Calculated properties

We ran r2SCAN meta-GGA on LiSrAlAs₂ (I4̄m2) and found that its calculated bandgap is 0.91 eV. When Gd$_2$Co$_6$Ni$_9$Rh$_2$ (No. 166) is calculated with DFT (PBE), the ΔH$_f$ is -0.15 eV/atom. When Li2VF4 (Cmmm) is calculated with r²SCAN+U, the magnetic moment per atom is 0.00 μB per atom. We ran DFT (PBE) on Cs$_4$EuSi$_2$Te$_6$ (No. 5) and found that its volumetric mass density is 4.37 g/cm3, its decomposition energy ΔE$_d$ (compound minus competing phases) is 23 meV atom⁻¹ and its cohesive energy per atom is 3.06 eV/atom.